Relaxed structures from a DFT study of these cases:
- C on O's site with added H near the interface of amorphous Al2O3 on bixbyite In2O3(001)
- C on O's site near the interface of amorphous Al2O3 on bixbyite In2O3(001)

They can include metastable forms and reference structures, such as a clean host or a free molecule. Learned potentials proposed many of the starting structures, and made any amorphous part.

A periodic cell (Al44CIn48O137, charge +5, net moment 1 μB), relaxed in r2SCAN:
230
Lattice="10.1571 0 0 0 10.1571 0 0 0 26.5713" pbc="T T T"
O 6.678 4.175 0.038
O 2.123 4.53 0.243
O 3.929 9.389 0.318
In 2.664 7.779 1.013
In 7.974 2.751 1.139
In 0.188 4.978 1.054
In 0.234 9.845 1.068
In 2.77 2.771 1.238
In 5.34 5.448 1.23
In 7.655 7.757 1.198
In 5.297 0.537 1.283
O 9.342 1.274 2.045
O 1.242 6.452 2.126
O 6.35 9.109 2.132
O 4.281 4.004 2.2
O 4.025 6.785 2.334
O 1.739 9.187 2.407
O 3.702 1.32 2.547
O 8.823 4.177 2.464
O 6.798 6.33 2.509
O 9.117 8.689 2.468
O 6.554 1.759 2.565
O 1.419 3.652 2.63
In 7.859 0.146 3.319
In 2.705 5.243 3.312
In 10.031 2.703 3.668
In 0.51 7.771 3.655
In 5.543 7.758 3.666
In 4.971 2.673 3.755
In 2.693 0.163 3.995
In 7.825 5.234 4.037
O 4.032 8.728 4.748
O 8.787 1.289 4.835
O 1.386 1.722 4.811
O 6.483 3.688 4.802
O 9.133 6.817 4.78
O 6.82 9.204 4.836
O 3.698 4.147 4.885
O 1.764 6.361 4.864
O 9.246 4.041 5.239
O 6.347 6.447 5.225
O 1.285 9.119 5.199
O 4.132 1.347 5.268
In 0.183 0.506 6.184
In 2.719 2.72 6.197
In 7.813 2.706 6.186
In 5.25 4.913 6.21
In 0.191 5.593 6.188
In 2.702 7.784 6.191
In 7.782 7.786 6.173
In 5.255 9.969 6.174
O 9.216 9.126 7.136
O 6.364 1.369 7.15
O 1.301 4.066 7.191
O 4.131 6.447 7.209
O 6.823 4.124 7.527
O 8.769 6.37 7.53
O 3.667 9.214 7.537
O 1.74 1.298 7.561
O 9.134 1.734 7.612
O 1.379 6.83 7.637
O 6.435 8.753 7.603
O 4.042 3.679 7.664
In 7.777 0.17 8.319
In 2.712 5.267 8.395
In 0.513 2.722 8.692
In 5.596 2.697 8.699
In 4.883 7.815 8.708
In 9.98 7.797 8.695
In 7.808 5.237 9.022
In 2.688 0.174 9.058
O 9.149 3.677 9.834
O 6.43 6.817 9.797
O 6.821 1.259 9.918
O 4.051 1.742 9.918
O 1.339 8.771 9.889
O 8.713 9.213 9.869
O 1.745 4.179 9.971
O 3.648 6.39 10.021
O 1.26 1.395 10.329
O 6.387 4.041 10.264
O 9.213 6.462 10.314
O 4.096 9.165 10.318
In 5.258 0.523 11.237
In 2.699 2.724 11.226
In 7.798 2.694 11.194
In 0.162 4.924 11.225
In 5.282 5.585 11.165
In 7.72 7.791 11.177
In 0.064 10.03 11.176
In 2.7 7.864 11.287
O 4.183 4.071 12.191
O 6.248 9.097 12.259
O 9.171 1.354 12.356
O 1.275 6.45 12.39
O 8.778 4.111 12.549
O 8.998 8.796 12.545
O 6.433 1.807 12.636
O 6.786 6.262 12.57
O 1.555 9.258 12.649
O 1.425 3.662 12.729
O 3.634 1.407 12.818
O 3.991 7.013 12.847
In 2.787 5.273 13.261
In 7.65 0.116 13.403
In 9.982 2.759 13.74
In 0.304 7.854 13.67
In 4.943 2.807 13.774
In 5.733 7.601 13.851
In 2.477 0.308 14.073
In 7.86 5.171 14.088
O 9.016 6.763 14.643
O 3.82 4.578 14.888
O 7.026 8.877 14.917
O 0.994 1.437 15.049
O 6.541 3.586 15.074
O 5.615 1.171 15.224
O 8.465 1.241 15.165
C 2.987 8.612 15.193
O 9.219 3.922 15.305
O 6.312 6.25 15.44
O 2.18 7.605 15.364
O 9.835 9.033 15.549
Al 8.346 8.012 15.687
Al 7.045 2.02 15.789
O 4.115 8.59 15.779
Al 9.885 0.545 15.944
Al 4.718 0.137 16.291
O 1.605 3.753 16.289
Al 6.042 4.78 16.318
O 3.231 1.036 16.37
Al 3.158 4.589 16.494
Al 10.133 4.49 16.651
Al 1.845 2.006 16.797
O 0.18 6.163 16.982
Al 1.62 7.047 17.035
O 4.69 3.918 17.171
O 7.507 4.867 17.401
O 0.437 1.078 17.52
O 8.252 7.855 17.462
O 7.172 2.037 17.554
O 2.857 5.936 17.642
O 5.651 9.763 17.645
O 1.189 8.372 18.105
O 9.726 3.791 18.294
Al 7.744 6.367 18.317
O 2.39 2.815 18.442
Al 7.933 3.417 18.445
Al 9.639 8.102 18.632
Al 4.146 3.129 18.657
Al 6.446 0.793 18.791
Al 5.611 8.345 18.834
O 3.903 8.002 18.956
O 6.19 6.653 19.065
Al 0.578 0.741 19.308
O 4.878 1.677 19.348
Al 1.029 3.588 19.405
Al 3.234 6.165 19.508
Al 2.384 8.699 19.462
O 8.93 6.779 19.618
O 9.518 9.593 19.596
O 2.254 0.256 19.749
O 6.81 3.913 19.685
O 4.23 4.548 19.688
O 6.617 9.411 19.809
O 7.635 1.46 20.012
O 0.236 2.221 20.24
O 1.844 4.864 20.29
O 1.946 7.262 20.343
Al 5.891 5.363 20.512
Al 3.906 0.977 20.815
Al 8.102 9.886 20.789
Al 6.5 2.609 20.961
O 4.351 6.403 21.089
Al 8.544 6.747 21.398
O 3.068 2.441 21.506
Al 3.687 4.152 21.464
O 5.533 1.248 21.729
Al 9.296 2.316 21.709
O 7.164 5.751 21.721
O 3.675 9.498 21.723
O 5.425 3.969 21.783
Al 1.597 6.119 21.756
O 7.92 8.38 21.85
O 9.118 0.576 22.063
O 7.783 3.062 22.069
O 10 6.047 22.117
Al 3.985 7.74 22.201
O 0.174 3.384 22.656
O 2.559 4.669 22.726
O 1.468 0.942 22.941
Al 1.853 2.813 22.888
O 2.401 7.342 22.861
Al 6.83 4.266 23.104
Al 2.902 10.121 23.218
Al 10.139 0.061 23.439
Al 6.986 8.35 23.395
Al 5.717 1.184 23.481
Al 9.885 4.925 23.544
O 5.233 7.86 23.481
O 0.069 8.544 23.956
O 6.928 10.068 23.993
O 4.101 0.887 24.104
O 6.175 2.745 24.102
O 8.285 4.705 24.176
O 5.889 5.39 24.233
O 7.878 7.324 24.472
O 1.798 3.096 24.641
O 0.89 5.803 24.584
Al 1.729 7.659 24.574
O 2.51 9.293 24.661
O 9.524 1.084 24.799
Al 4.908 6.713 24.906
Al 2.447 4.854 25.108
O 3.187 6.697 25.346
Al 7.934 0.446 25.398
O 4.26 4.369 25.449
Al 7.407 5.705 25.427
Al 9.389 7.786 25.422
Al 0.555 2.239 25.595
Al 5.527 3.048 25.713
Al 3.258 0.422 25.766
O 6.024 6.823 26.32
O 0.885 8.032 26.303
O 8.582 9.209 26.313
O 6.883 1.42 26.387
O 1.644 1.131 26.536
O 4.283 1.918 26.462
O 9.683 3.286 26.507
O 8.799 6.354 26.561

A periodic cell (Al44CIn48O137, charge +6), relaxed in HSE06:
230
Lattice="10.1571 0 0 0 10.1571 0 0 0 26.5713" pbc="T T T"
O 6.515 4.089 0.113
O 1.979 4.516 0.35
O 3.89 9.507 0.36
In 2.701 7.817 0.983
In 7.894 2.737 1.105
In 0.094 4.996 1.104
In 0.229 9.862 1.084
In 5.314 0.594 1.241
In 7.63 7.784 1.169
In 2.732 2.792 1.278
In 5.373 5.459 1.287
O 9.326 1.274 2.081
O 6.327 9.122 2.137
O 4.229 4.059 2.248
O 1.215 6.459 2.164
O 4.021 6.816 2.355
O 1.73 9.195 2.427
O 8.765 4.155 2.482
O 6.81 6.371 2.542
O 9.093 8.697 2.485
O 3.698 1.351 2.561
O 6.526 1.766 2.613
O 1.414 3.642 2.731
In 7.836 0.154 3.291
In 2.674 5.269 3.3
In 9.996 2.686 3.648
In 0.496 7.788 3.637
In 5.526 7.787 3.645
In 4.946 2.695 3.742
In 2.683 0.173 3.976
In 7.809 5.239 4.034
O 1.361 1.708 4.834
O 6.455 3.708 4.817
O 9.13 6.814 4.795
O 4.026 8.738 4.789
O 6.807 9.219 4.846
O 8.761 1.278 4.851
O 3.679 4.174 4.925
O 1.763 6.371 4.907
O 6.321 6.465 5.245
O 1.282 9.116 5.218
O 4.115 1.361 5.284
O 9.224 4.041 5.252
In 7.794 2.703 6.145
In 0.188 5.591 6.15
In 7.768 7.794 6.134
In 5.243 9.975 6.143
In 0.164 0.502 6.153
In 2.698 2.732 6.163
In 5.231 4.927 6.196
In 2.69 7.796 6.194
O 6.351 1.362 7.147
O 9.201 9.128 7.136
O 1.285 4.084 7.201
O 4.124 6.445 7.293
O 6.8 4.112 7.522
O 8.777 6.376 7.531
O 1.723 1.312 7.575
O 9.109 1.73 7.615
O 6.427 8.757 7.604
O 3.668 9.21 7.592
O 4.013 3.68 7.696
O 1.391 6.849 7.692
In 7.758 0.169 8.274
In 2.696 5.265 8.381
In 0.492 2.727 8.639
In 5.58 2.673 8.643
In 4.903 7.832 8.706
In 9.955 7.801 8.651
In 2.696 0.208 9.04
In 7.822 5.215 8.959
O 9.149 3.677 9.821
O 6.448 6.794 9.787
O 8.676 9.207 9.843
O 6.812 1.23 9.923
O 4.061 1.728 9.931
O 1.281 8.827 9.924
O 1.75 4.204 9.979
O 6.396 3.988 10.22
O 3.658 6.413 10.18
O 1.258 1.409 10.336
O 9.228 6.467 10.334
O 4.076 9.155 10.397
In 5.329 5.498 11.072
In 7.74 7.784 11.148
In 10.148 10.093 11.083
In 5.273 0.519 11.242
In 2.707 2.741 11.177
In 7.785 2.682 11.155
In 0.142 4.905 11.191
In 2.597 7.892 11.213
O 4.16 4.159 12.225
O 9.152 1.367 12.327
O 6.3 9.076 12.297
O 1.394 6.452 12.418
O 8.73 4.125 12.521
O 9.098 8.83 12.484
O 6.433 1.795 12.64
O 6.664 6.251 12.57
O 1.35 3.608 12.679
O 3.646 1.486 12.803
O 1.825 9.151 12.908
In 2.658 5.099 13.345
In 7.707 0.135 13.395
In 9.905 2.764 13.73
In 0.335 7.864 13.663
In 4.972 2.837 13.781
O 3.826 7.139 13.848
In 5.99 7.664 13.933
In 2.48 0.5 14.108
In 7.834 5.149 14.097
O 8.957 6.81 14.513
O 3.751 4.437 14.909
C 3.421 7.804 14.85
O 0.903 1.46 15.004
O 7.197 8.936 14.979
O 6.541 3.575 15.099
O 8.444 1.24 15.168
O 4.166 8.788 15.214
O 5.552 1.192 15.254
O 9.206 3.956 15.26
O 6.313 6.209 15.449
O 2.32 7.521 15.417
O 9.948 9.018 15.526
Al 8.486 7.993 15.728
Al 7.009 1.991 15.813
Al 9.867 0.532 15.946
O 3.081 0.895 16.187
Al 4.65 0.101 16.254
O 1.572 3.704 16.256
Al 6.08 4.761 16.387
Al 3.135 4.508 16.554
Al 10.121 4.482 16.626
Al 1.806 1.988 16.816
O 0.224 6.163 16.782
Al 1.641 7.035 17.067
O 4.709 3.901 17.196
O 7.545 4.859 17.428
O 0.421 1.053 17.51
O 8.321 7.821 17.471
O 7.162 2.014 17.557
O 2.863 5.899 17.63
O 5.562 9.736 17.614
O 1.168 8.32 18.147
O 9.728 3.776 18.251
O 2.429 2.816 18.376
Al 7.764 6.361 18.366
Al 7.939 3.376 18.481
Al 4.177 3.132 18.712
Al 9.638 8.118 18.703
Al 6.415 0.782 18.793
Al 5.572 8.325 18.846
O 3.866 7.984 18.884
O 6.187 6.652 19.031
Al 0.56 0.731 19.33
O 4.855 1.638 19.345
Al 1.028 3.597 19.378
Al 3.198 6.141 19.546
Al 2.393 8.703 19.49
O 8.949 6.787 19.645
O 9.487 9.613 19.607
O 2.225 0.251 19.718
O 6.777 3.892 19.672
O 4.211 4.538 19.737
O 6.606 9.409 19.766
O 7.617 1.465 19.995
O 1.775 4.947 20.144
O 0.23 2.235 20.205
O 1.988 7.301 20.406
Al 5.909 5.381 20.546
Al 8.074 9.896 20.82
Al 3.971 0.982 20.877
Al 6.536 2.623 20.998
O 4.393 6.447 21.063
Al 8.574 6.778 21.446
O 3.106 2.436 21.514
Al 3.762 4.115 21.509
Al 9.338 2.317 21.725
O 7.242 5.723 21.659
O 3.682 9.517 21.729
O 5.579 1.263 21.759
O 5.479 3.984 21.805
Al 1.626 6.146 21.782
O 7.873 8.394 21.86
O 9.144 0.578 22.053
O 7.821 3.046 22.091
O 10.04 6.093 22.141
Al 4.017 7.739 22.245
O 0.206 3.423 22.599
O 2.529 4.678 22.593
O 1.475 0.988 22.937
Al 1.86 2.852 22.899
O 2.449 7.338 22.914
Al 6.932 4.276 23.147
Al 2.908 0.002 23.228
Al 6.93 8.335 23.44
Al 0.005 0.085 23.457
Al 5.734 1.216 23.539
O 5.215 7.808 23.523
Al 9.973 4.945 23.551
O 0.126 8.575 23.965
O 6.919 10.072 24.008
O 4.091 0.955 24.094
O 6.156 2.789 24.151
O 8.407 4.698 24.206
O 6.125 5.474 24.159
O 7.968 7.396 24.462
O 1.72 3.183 24.646
O 0.931 5.86 24.605
Al 1.776 7.723 24.613
O 2.5 9.377 24.682
O 9.518 1.099 24.8
Al 4.838 6.388 24.953
O 4.138 4.62 25.321
Al 2.371 4.909 25.281
Al 7.472 5.824 25.324
Al 7.952 0.403 25.413
Al 9.452 7.818 25.436
O 3.152 6.834 25.519
Al 0.508 2.286 25.623
Al 5.292 3.298 25.611
Al 3.236 0.507 25.78
O 6.037 6.76 26.319
O 0.894 8.098 26.342
O 8.626 9.196 26.333
O 4.237 2.033 26.434
O 6.942 1.246 26.503
O 1.613 1.195 26.559
O 9.613 3.283 26.557
O 8.808 6.38 26.568

A periodic cell (Al44CIn48O137, charge +5, net moment 1 μB), relaxed in HSE06:
230
Lattice="10.1571 0 0 0 10.1571 0 0 0 26.5713" pbc="T T T"
O 6.509 4.075 0.123
O 1.978 4.51 0.342
O 3.891 9.502 0.365
In 2.698 7.811 0.986
In 7.894 2.728 1.113
In 0.097 4.986 1.112
In 0.228 9.859 1.09
In 5.313 0.59 1.248
In 7.632 7.779 1.173
In 2.733 2.79 1.281
In 5.375 5.454 1.291
O 9.326 1.27 2.089
O 6.328 9.117 2.14
O 1.215 6.456 2.165
O 4.226 4.056 2.253
O 4.022 6.812 2.354
O 1.729 9.192 2.431
O 8.761 4.151 2.488
O 6.81 6.367 2.546
O 9.093 8.692 2.489
O 3.695 1.349 2.565
O 6.523 1.761 2.619
O 1.407 3.644 2.727
In 7.835 0.15 3.304
In 2.673 5.267 3.311
In 0.495 7.783 3.647
In 9.994 2.686 3.662
In 5.526 7.785 3.656
In 4.944 2.693 3.755
In 2.681 0.171 3.987
In 7.807 5.237 4.048
O 1.36 1.709 4.836
O 6.454 3.706 4.827
O 9.126 6.814 4.803
O 4.022 8.736 4.79
O 8.758 1.281 4.858
O 3.678 4.171 4.93
O 1.759 6.372 4.907
O 6.803 9.215 4.852
O 1.277 9.117 5.222
O 4.113 1.359 5.289
O 9.222 4.042 5.26
O 6.318 6.462 5.251
In 0.162 0.504 6.17
In 2.695 2.732 6.179
In 7.792 2.703 6.168
In 5.228 4.925 6.215
In 0.185 5.593 6.171
In 2.685 7.795 6.208
In 7.764 7.793 6.154
In 5.241 9.975 6.162
O 9.193 9.13 7.143
O 6.35 1.363 7.161
O 1.284 4.079 7.21
O 4.117 6.447 7.299
O 6.799 4.116 7.535
O 8.767 6.378 7.539
O 1.722 1.313 7.573
O 9.11 1.732 7.623
O 6.423 8.759 7.616
O 3.665 9.216 7.585
O 4.016 3.683 7.7
O 1.375 6.837 7.683
In 7.762 0.17 8.307
In 2.691 5.266 8.403
In 0.493 2.723 8.668
In 5.577 2.675 8.67
In 4.891 7.837 8.725
In 9.947 7.806 8.674
In 2.684 0.211 9.05
In 7.818 5.222 8.986
O 9.143 3.678 9.833
O 6.436 6.799 9.799
O 6.799 1.239 9.929
O 4.045 1.741 9.95
O 1.292 8.822 9.869
O 8.686 9.211 9.871
O 1.742 4.2 9.986
O 6.394 3.995 10.236
O 3.652 6.418 10.182
O 1.245 1.416 10.336
O 9.202 6.466 10.34
O 4.068 9.166 10.38
In 5.322 5.503 11.095
In 2.682 2.736 11.221
In 7.787 2.677 11.178
In 0.137 4.918 11.208
In 7.707 7.796 11.179
In 2.594 7.914 11.226
In 0.031 10.059 11.153
In 5.255 0.526 11.262
O 4.145 4.16 12.236
O 9.146 1.366 12.342
O 6.259 9.095 12.306
O 1.366 6.475 12.385
O 8.727 4.128 12.532
O 9.025 8.802 12.52
O 6.416 1.806 12.644
O 6.626 6.276 12.599
O 1.357 3.667 12.703
O 1.577 9.286 12.665
O 3.609 1.468 12.837
In 2.679 5.197 13.337
In 7.681 0.125 13.405
O 3.725 7.493 13.62
In 9.932 2.761 13.737
In 0.331 7.871 13.671
In 4.944 2.816 13.795
In 5.871 7.668 13.984
In 2.487 0.329 14.104
In 7.835 5.164 14.097
O 8.993 6.786 14.549
C 3.281 8.105 14.727
O 3.792 4.556 14.891
O 0.951 1.439 14.995
O 7.171 8.918 14.971
O 6.535 3.552 15.098
O 8.454 1.244 15.169
O 5.564 1.152 15.253
O 9.228 3.958 15.265
O 2.206 7.527 15.277
O 6.351 6.192 15.445
O 4.262 8.557 15.512
O 9.922 9.028 15.525
Al 8.464 7.994 15.713
Al 7.007 1.971 15.814
Al 9.885 0.542 15.933
Al 4.676 0.025 16.25
O 3.121 0.854 16.216
O 1.616 3.709 16.253
Al 6.081 4.748 16.369
Al 3.153 4.566 16.521
Al 0 4.488 16.62
Al 1.847 1.969 16.779
O 0.249 6.163 16.838
Al 1.67 7.081 16.973
O 4.698 3.895 17.171
O 7.538 4.856 17.425
O 0.444 1.058 17.497
O 8.327 7.818 17.463
O 7.175 2.015 17.561
O 2.882 5.946 17.605
O 5.607 9.745 17.638
O 1.206 8.34 18.108
O 9.743 3.777 18.244
O 2.428 2.787 18.382
Al 7.776 6.359 18.352
Al 7.953 3.386 18.461
Al 4.171 3.121 18.685
Al 9.677 8.095 18.667
Al 6.434 0.779 18.799
Al 5.603 8.329 18.845
O 3.901 7.984 18.926
O 6.209 6.651 19.048
Al 0.585 0.726 19.305
O 4.877 1.652 19.354
Al 1.044 3.582 19.363
Al 3.209 6.148 19.513
Al 2.406 8.698 19.466
O 8.967 6.779 19.631
O 9.52 9.592 19.592
O 2.25 0.246 19.727
O 6.811 3.886 19.677
O 4.233 4.538 19.7
O 6.628 9.403 19.785
O 7.636 1.451 20.011
O 1.807 4.925 20.144
O 0.24 2.223 20.194
O 1.98 7.294 20.378
Al 5.92 5.367 20.531
Al 8.105 9.879 20.806
Al 3.959 0.981 20.862
Al 6.532 2.612 20.989
O 4.376 6.41 21.075
Al 8.584 6.766 21.424
O 3.105 2.444 21.503
Al 3.753 4.137 21.477
Al 9.332 2.307 21.7
O 7.246 5.717 21.66
O 3.692 9.513 21.738
O 5.567 1.261 21.76
O 5.474 3.979 21.791
Al 1.636 6.14 21.758
O 7.897 8.381 21.86
O 9.161 0.567 22.048
O 7.815 3.029 22.095
O 10.05 6.083 22.127
Al 4.019 7.731 22.235
O 0.202 3.411 22.583
O 2.527 4.676 22.595
O 1.49 0.985 22.944
Al 1.863 2.853 22.884
O 2.447 7.336 22.901
Al 6.934 4.273 23.134
Al 2.922 10.155 23.23
Al 6.94 8.328 23.428
Al 0.015 0.084 23.453
Al 5.737 1.213 23.532
Al 9.981 4.937 23.537
O 5.223 7.797 23.512
O 0.132 8.574 23.968
O 6.923 10.066 24.003
O 4.1 0.947 24.106
O 6.159 2.784 24.152
O 8.414 4.697 24.197
O 6.13 5.464 24.16
O 7.97 7.397 24.466
O 1.711 3.184 24.637
O 0.929 5.859 24.602
Al 1.779 7.716 24.603
O 2.508 9.368 24.681
O 9.52 1.093 24.799
Al 4.842 6.378 24.948
O 4.138 4.613 25.319
Al 2.369 4.903 25.271
Al 7.48 5.823 25.316
Al 7.954 0.396 25.41
Al 9.458 7.813 25.438
O 3.155 6.827 25.51
Al 0.508 2.283 25.619
Al 5.292 3.292 25.61
Al 3.239 0.501 25.781
O 6.039 6.75 26.318
O 0.898 8.094 26.344
O 8.63 9.191 26.336
O 4.238 2.028 26.439
O 6.946 1.235 26.507
O 1.615 1.192 26.556
O 9.613 3.274 26.561
O 8.81 6.375 26.568

A periodic cell (Al44CIn48O137, charge +4), relaxed in HSE06:
230
Lattice="10.1571 0 0 0 10.1571 0 0 0 26.5713" pbc="T T T"
O 6.5 4.059 0.131
O 1.975 4.503 0.332
O 3.888 9.496 0.369
In 2.693 7.805 0.987
In 7.891 2.72 1.118
In 0.098 4.976 1.116
In 0.224 9.855 1.094
In 7.632 7.773 1.175
In 5.309 0.587 1.254
In 2.731 2.788 1.282
In 5.373 5.449 1.292
O 9.323 1.266 2.094
O 6.328 9.113 2.14
O 1.211 6.454 2.164
O 4.221 4.055 2.255
O 4.02 6.809 2.352
O 1.727 9.19 2.432
O 8.755 4.149 2.49
O 6.807 6.365 2.546
O 9.09 8.689 2.49
O 3.689 1.348 2.567
O 6.517 1.757 2.623
O 1.398 3.647 2.722
In 7.833 0.148 3.315
In 2.67 5.267 3.32
In 9.989 2.689 3.673
In 0.494 7.782 3.656
In 5.523 7.786 3.664
In 4.94 2.695 3.765
In 2.675 0.174 3.996
In 7.804 5.24 4.058
O 1.357 1.715 4.838
O 6.45 3.708 4.832
O 9.12 6.82 4.806
O 4.016 8.739 4.787
O 8.754 1.288 4.864
O 3.675 4.174 4.931
O 1.754 6.379 4.905
O 6.796 9.216 4.855
O 1.27 9.125 5.224
O 4.107 1.363 5.29
O 9.219 4.048 5.264
O 6.314 6.464 5.252
In 0.159 0.513 6.188
In 2.691 2.739 6.195
In 7.788 2.712 6.187
In 5.224 4.931 6.231
In 0.18 5.601 6.188
In 2.68 7.803 6.22
In 7.758 7.799 6.171
In 5.234 9.98 6.176
O 9.184 9.139 7.149
O 6.343 1.373 7.167
O 1.282 4.085 7.215
O 4.111 6.459 7.299
O 6.799 4.128 7.545
O 8.758 6.386 7.544
O 1.718 1.324 7.572
O 9.108 1.742 7.631
O 6.413 8.767 7.62
O 3.658 9.23 7.578
O 4.017 3.696 7.699
O 1.362 6.837 7.675
In 7.752 0.18 8.327
In 2.688 5.282 8.424
In 0.491 2.737 8.692
In 5.571 2.689 8.694
In 9.942 7.814 8.693
In 4.876 7.851 8.745
In 7.812 5.239 9.011
In 2.674 0.226 9.063
O 9.139 3.695 9.846
O 6.427 6.815 9.809
O 1.298 8.832 9.832
O 6.791 1.262 9.934
O 8.672 9.216 9.88
O 4.031 1.77 9.96
O 1.735 4.21 9.99
O 6.389 4.017 10.247
O 3.647 6.446 10.173
O 1.233 1.439 10.336
O 9.184 6.476 10.345
O 4.065 9.194 10.363
In 5.311 5.524 11.116
In 7.783 2.695 11.202
In 0.141 4.943 11.234
In 7.683 7.808 11.216
In 0.016 10.067 11.156
In 5.236 0.549 11.283
In 2.668 2.756 11.262
In 2.599 7.952 11.257
O 4.131 4.192 12.247
O 6.236 9.118 12.307
O 9.137 1.381 12.351
O 1.344 6.49 12.358
O 8.732 4.138 12.546
O 8.993 8.803 12.544
O 6.401 1.832 12.647
O 6.607 6.301 12.623
O 1.492 9.318 12.562
O 1.37 3.723 12.731
O 3.583 1.473 12.843
In 7.66 0.126 13.415
In 2.707 5.299 13.365
O 3.685 7.584 13.521
In 9.966 2.763 13.748
In 0.35 7.892 13.677
In 4.915 2.812 13.814
In 5.785 7.668 14.029
In 2.519 0.217 14.094
In 7.844 5.181 14.105
O 9.029 6.778 14.567
C 3.195 8.307 14.649
O 3.816 4.551 14.89
O 1.004 1.42 14.991
O 7.157 8.901 14.964
O 6.543 3.537 15.101
O 5.591 1.117 15.232
O 8.476 1.249 15.169
O 2.182 7.488 15.206
O 9.251 3.964 15.275
O 6.379 6.182 15.456
O 4.262 8.503 15.516
O 9.912 9.032 15.537
Al 8.456 7.994 15.698
Al 7.013 1.954 15.806
Al 9.915 0.548 15.921
Al 4.684 10.138 16.229
O 3.194 0.9 16.31
O 1.635 3.717 16.271
Al 6.09 4.733 16.361
Al 3.171 4.58 16.513
Al 0.019 4.496 16.632
Al 1.882 1.963 16.771
O 0.259 6.17 16.906
Al 1.695 7.096 16.905
O 4.706 3.893 17.172
O 7.543 4.842 17.427
O 0.463 1.063 17.493
O 8.326 7.812 17.455
O 7.183 2.003 17.56
O 2.893 5.956 17.598
O 5.631 9.726 17.63
O 1.242 8.35 18.073
O 9.75 3.774 18.255
Al 7.788 6.351 18.336
O 2.428 2.781 18.405
Al 7.962 3.379 18.45
Al 9.712 8.065 18.626
Al 4.173 3.103 18.67
Al 6.445 0.763 18.787
Al 5.627 8.318 18.826
O 3.929 7.972 18.948
O 6.226 6.636 19.053
Al 0.605 0.713 19.286
O 4.894 1.647 19.36
Al 1.054 3.57 19.363
Al 2.42 8.687 19.437
Al 3.219 6.143 19.489
O 8.981 6.768 19.617
O 9.549 9.565 19.574
O 2.272 0.235 19.736
O 6.826 3.866 19.679
O 4.247 4.528 19.684
O 6.645 9.387 19.78
O 7.647 1.429 20.015
O 0.249 2.203 20.19
O 1.827 4.907 20.161
O 1.979 7.287 20.356
Al 5.926 5.345 20.515
Al 3.945 0.969 20.846
Al 8.128 9.856 20.782
Al 6.525 2.588 20.978
O 4.365 6.379 21.081
Al 8.589 6.75 21.401
O 3.103 2.441 21.5
Al 3.746 4.144 21.46
Al 9.325 2.289 21.679
O 7.25 5.702 21.654
Al 1.641 6.13 21.736
O 3.699 9.502 21.747
O 5.556 1.247 21.76
O 5.471 3.965 21.784
O 7.909 8.364 21.853
O 9.17 0.549 22.04
O 7.807 3.005 22.094
O 10.055 6.073 22.115
Al 4.018 7.719 22.224
O 0.196 3.396 22.571
O 2.527 4.666 22.605
Al 1.862 2.847 22.873
O 2.444 7.326 22.891
O 1.496 0.976 22.951
Al 6.932 4.262 23.12
Al 2.929 10.147 23.23
Al 0.018 0.076 23.447
Al 6.944 8.318 23.413
Al 5.736 1.205 23.525
Al 9.984 4.927 23.522
O 5.227 7.782 23.501
O 0.133 8.568 23.969
O 6.923 10.055 24
O 4.104 0.937 24.115
O 6.159 2.772 24.154
O 8.417 4.691 24.187
O 6.132 5.449 24.158
O 7.969 7.394 24.465
O 1.701 3.178 24.63
O 0.922 5.854 24.598
Al 1.779 7.705 24.593
O 2.513 9.355 24.68
O 9.518 1.083 24.796
Al 4.842 6.366 24.941
O 4.136 4.601 25.313
Al 2.366 4.894 25.258
Al 7.484 5.82 25.305
Al 7.951 0.386 25.407
Al 9.46 7.806 25.436
O 3.155 6.817 25.501
Al 0.504 2.276 25.614
Al 5.29 3.282 25.608
Al 3.238 0.492 25.781
O 6.038 6.739 26.313
O 0.899 8.088 26.343
O 8.631 9.183 26.335
O 4.235 2.022 26.443
O 6.947 1.222 26.511
O 1.612 1.186 26.553
O 9.609 3.263 26.562
O 8.808 6.368 26.566
